tantalum carbide (TaC) (#225), P in an interstitial position, P on the C site with the host atom pushed off it, p(PH₃) = p(H₂) = 1 bar, assuming no compound formation by DFT (r2SCAN) (remark: not checked against measurements; the small cell strains the interstitial, raising its energy) => log10 of the phosphorus solubility (atoms per host atom) at 100 °C -94.5, log10 of the phosphorus solubility (atoms per host atom) at 400 °C -51.7, log10 of the phosphorus solubility (atoms per host atom) at 800 °C -31.8
Ni2Al3 (P-3m1), interstitial P, P takes a site of Al and pushes that atom out, under 1 bar of P2, if no compound forms by RPBE on rescaled r²SCAN geometries (remark: not checked against measurements) => log10 of the phosphorus solubility (atoms per host atom) at 100 °C -9.1, log10 of the phosphorus solubility (atoms per host atom) at 400 °C -7.1, log10 of the phosphorus solubility (atoms per host atom) at 800 °C -6.0